Computed values

- N12OP6Zn4 in I-43m, (100) facet, terminated by half a plane of P, with 2 Zn beneath, from the bulk band edges: HSE06 CBM depth below vacuum 2.68 eV
- In3AlO6 in R-3, (10-11) surface, ending in half a plane of In over O and O, from the bulk band edges: r²SCAN CBM depth below vacuum 3.95 eV